With optB88-vdW, we obtain for the (10-10) surface of GaVC2 in P63mc (14.3 Å film) an electron affinity of 3.92 eV.